First-principles data

GGA-PBEsol gives Ca<sub>2</sub>Cu<sub>2</sub>Ga (Immm) a formation energy per atom of -0.28 eV/atom.
r²SCAN+rVV10 gives Cs<sub>2</sub>LaSb<sub>4</sub>O<sub>12</sub>Cl (R-3) a formation energy per atom of -2.05 eV/atom.
r²SCAN gives Sc<sub>2</sub>AsS (I4<sub>1</sub>/amd) a formation energy per atom of -1.88 eV/atom.
r²SCAN gives LiPrSi<sub>2</sub>O<sub>6</sub> (C2/c) a formation energy per atom of -3.09 eV/atom.
r²SCAN predicts that FeIrSi (Pnma) has a formation energy per atom of -0.44 eV/atom.
r²SCAN predicts that HfTiPbN (P-6m2) has a formation energy per atom of -0.97 eV/atom.
r²SCAN gives NiZn3 (P63/mmc) a formation energy per atom of -0.17 eV/atom.
r²SCAN gives Sc3ZrN3 (I-43m) a formation energy per atom of -1.83 eV/atom.
r²SCAN gives Zr<sub>3</sub>Ti<sub>2</sub>Ge<sub>3</sub> (P6<sub>3</sub>/mcm) a formation energy per atom of -0.87 eV/atom.
r²SCAN+U gives KCu<sub>3</sub>Ni<sub>3</sub>Sc(P<sub>2</sub>O<sub>7</sub>)<sub>4</sub> (P2) a formation energy per atom of -2.21 eV/atom.
r²SCAN+U predicts that Tl<sub>2</sub>Cr<sub>3</sub>O<sub>12</sub> (C2/c) has a formation energy per atom of -1.30 eV/atom.
r²SCAN predicts that MgAl<sub>2</sub>ZrN<sub>4</sub> (R-3m) has a formation energy per atom of -1.44 eV/atom.